Task: estimate the r2SCAN with HSE06 band edges result for Ni3Al on AlGaN2(0001) (remark: this method failed its lab check).
Answer: electron barrier height 2.15 eV and hole barrier height 2.03 eV

Task: estimate the r2SCAN+rVV10 with HSE06 band edges result for a Pt3Sn(111)/GaPO4(01−12) stack.
Answer: electron barrier height 2.92 eV